Compound  Space group  Theory  Remark  Formation energy per atom [eV per atom]
GaIn₃BNP₄  Cm  DFT (PBEsol)  -  -0.10
WPtAg  P4/nmm  DFT (PBEsol)  -  -0.14
Cd₂Li₂RbKO₄  Cm  vdW-DF-cx  doubtful: it includes the strain energy of another functional's geometry  -1.40
Pb2TeBr2  R-3m  SCAN+rVV10  -  -0.81
In₃ZrHfMg  I4/mmm  r2SCAN meta-GGA  -  -0.25
PtTiZr  Imma  revTPSS  doubtful: it includes the strain energy of another functional's geometry  -0.78
Ta₃S₂  I4/mmm  HSE06 hybrid DFT  doubtful: it includes the strain energy of another functional's geometry  -0.73
Zr₂HfN  C2  OFR2  -  -1.07